Simulation summary

With transition-state theory on optB88-vdW//r2SCAN+rVV10, we obtain for the reaction O-[C3H9Si]* + Ru(acac)2(CO)2 → O-Ru(acac)(CO)2* + [C3H9Si]acac (Ru(acac)2(CO)2 = bis(acetylacetonato)dicarbonylruthenium) at a full inhibitor layer of (dimethylamino)trimethylsilane (bound by SiMe3(NMe2) + H* → SiC3H9* + C2H7N; 2.8 per nm²), less one molecule per cell, on amorphous SiO2 with 4.1 OH per nm² (1.45 nm² cell, gas at 10 Pa) (remark: not checked against measurements; a higher saddle may lie on the way; crowded by its periodic images; one patch of a glass that a learned potential made; the slab has a lower form; with estimated vibrations) a log10 of the net turnover frequency in s⁻¹ at 150 °C, neglecting competing reactions of -28.0, a log10 of the net turnover frequency in s⁻¹ at 250 °C, neglecting competing reactions of -23.4 and a log10 of the net turnover frequency in s⁻¹ at 350 °C, neglecting competing reactions of -20.2.